Simulation summary

crystal & method & minimum adsorbate–surface H–Cu distance [Å] \\
\hline
atomic H adsorbed on Cu(111) & rev-vdW-DF2 & 1.74 \\